Calculated properties

Crystal  System  Functional  Remark  Result
gas-phase dissociation SiMe2(CF3)⁻ → SiMe2 + CF3⁻  -  ωB97M-V//ωB97X-D3(BJ)  not checked against measurements  reaction energy for dissociation at 0 K 2.61 eV
amorphous InGaZnO4 cooled from the melt at 3 K/ps  Ga atom (bonded to 4 O at 1.82 to 1.87 Å), no defects, quench #2  r²SCAN with semicore states  such values missed their lab check; a learned potential made the glass  ⁷¹Ga NMR quadrupolar coupling parameter C_Q 13.3 MHz
titanium-doped ZrO2 in the polar Pca2_1 phase, Ti on 6.25% of cation sites  Zr30Ti2O64 SQS (one configuration), (111) film strained biaxially by +1%, collective polarization reversal, anions crossing the cation planes, Pbcm-mediated  HSE06 on r²SCAN+rVV10 geometries  -  calculated VBM–CBM gap (at the transition state) 4.69 eV
AlCpCl2 adsorbed on Al/Ir-terminated IrAl(110)  -  RPBE//rev-vdW-DF2  the same calculation in rev-vdW-DF2 missed its lab check  adsorption energy E_ads (negative = bound) -1.33 eV; formation energy relative to Al(s), CH4(g), HCl(g) and H2(g) 3.10 eV
reaction Ru(dmbd)(CO)3(g) + 6 HCOOH(g) → Ru(s) + 15 CO(g) + 11 H2(g)  dmbd: 2,3-dimethylbutadiene  ωB97M(2) with measured sublimation enthalpies  the same calculation in ωB97M-V missed its lab check  change in enthalpy on reaction, ΔH, at 298 K 11.82 eV
gaseous Zn(OSiH3)⁻  singlet, anion of: (siloxo)zinc  ωB97X-D3(BJ)  -  ZPE correction 0.751 eV; lowest normal-mode frequency (harmonic) 33 1/cm; highest normal-mode frequency (harmonic) 2126 1/cm
TiO2 in the rutile structure with Ti partially replaced by Sc and P (1 and 1, respectively, in 8 formula units)  lowest-energy ordering found, stress-free Cm structure, ideal rutile setting with a ≤ b, clamped single-domain response at 0 K  DFT (LDA)  the same calculation in r2SCAN+rVV10 missed its lab check; the cell is polar, so this may be a frozen ferroelectric's response; undoped rutile TiO2 comes out much too soft  minimum principal static relative permittivity 70.6; intermediate principal static relative permittivity 96.3; maximum principal static relative permittivity 99.7
atomic F adsorbed on α-cristobalite SiO2(101) with 4.9 F per nm²  areal density of adsorbates: 0.61 nm⁻²  r²SCAN+rVV10  not checked against measurements; a bond of the surface opens  adsorption energy (negative if bound) -1.02 eV; E_ads (vs. ½ F2) -0.16 eV
clean Si(001)-2×1, with one Sn atom in the nearest like top site that isn't bonded to the site  reaction Si2H6(g) → Si2H5* + H* (dissociative adsorption) at the two atoms of one dimer (bare Si and bare Si), 2.36 nm² cell  r²SCAN+rVV10  -  R(Si-Si) in the transition-state geometry, new bond 2.90 Å; TS distance between the H and Si atoms that become bonded 1.62 Å; transition-state interatomic distance of the Si–H bond broken in the reaction 1.69 Å; lower bound on the imaginary vibrational wavenumber of the transition state 147 1/cm
Al(Me-amd)I2 adsorption on the Al/Sc-terminated (111) surface of Al3Sc  Me-amd: N,N'-dimethylacetamidinate  optB88-vdW//rev-vdW-DF2  the same calculation in rev-vdW-DF2 missed its lab check on binding energies; an adsorbate has partly split; some starts fell apart, so it may be short-lived  harmonic free energy of adsorption at 10 Pa and 200 °C -0.58 eV; harmonic free energy of adsorption at 10 Pa and 300 °C -0.27 eV; harmonic free energy of adsorption at 10 Pa and 400 °C 0.05 eV
clean Al0.25Ga0.75N(10-10)  reaction NH3(g) → NH2* + H* (dissociative adsorption; NH2 goes to the Ga atom and H to the N atom) at two bonded surface atoms (bare Ga and bare N), 1.29 nm² cell  RPBE//r²SCAN+rVV10  not checked against measurements; one random arrangement of the alloy  energy change on going from the separated reactants to the product -1.54 eV
the (212) twin boundary in C11b MoSi2  -  DFT (r2SCAN)  not checked against measurements  grain-boundary energy γ_GB 2.104 J/m2; excess volume per unit interface area 0.25 Å
Zn-Hf co-doped wurtzite AlN with 8.33% Zn and 8.33% Hf on the cation sites  (0001) film, biaxial strain ε = +1%, one quasi-random cation arrangement in an Al40Zn4Hf4N48 cell  DFT (LDA)  the same calculation in r2SCAN+rVV10 missed its lab check  ordinary component of the high-frequency dielectric tensor, E ⊥ c 4.96; ε_∞,∥ 5.27
charge-compensated Al/Sc co-doped polar orthorhombic ZrO2 (Pca2_1) with Al on 3.12% and Sc on 3.12% of cation sites and vacancies on 1.56% of O sites  cell and ions relaxed to zero stress, single Zr30AlScO63 SQS cell, single-domain state, 1 along the long axis, 3 along P measured from the fluorite phase  DFT (LDA)  not checked against measurements  piezoelectric modulus e33 -1.49 C/m²; piezoelectric modulus e31 -0.73 C/m²; piezoelectric modulus e32 -1.50 C/m²; piezoelectric modulus e15 -0.14 C/m²; piezoelectric modulus e24 0.85 C/m²
hydroxylated m-ZrO2(-111) surface (4.5 bridging OH/nm²)  reaction O-H* + MoCl5 → O-MoCl4* + HCl at a full inhibitor layer of butanethiol (bound by BuSH + OH* → C4H9S* + H2O; 3.0 per nm²), slab cell with a surface area of 1.33 nm²  r²SCAN+rVV10  not checked against measurements; from a constrained structure, not a true saddle  energy of the transition state with respect to the separated reactants -0.54 eV; activation barrier from the adsorbed state 1.80 eV; E_TS(inhibited) − E_TS(uninhibited), each at its best site 1.55 eV
OH/H-terminated Si(100)-(2×1) (one of each per dimer, all OH on the same side of the dimer row)  reaction O-H* + SiMe3(NMe2) → O-SiMe3* + HNMe2 (SiMe3(NMe2) = (dimethylamino)trimethylsilane), slab cell with a surface area of 1.18 nm²  optB88-vdW//r²SCAN+rVV10  not checked against measurements  final-state energy with products adsorbed, relative to reactants at infinite separation -1.44 eV; reaction energy from the separated reactants to the separated products -1.02 eV; E_des of the gaseous product 0.42 eV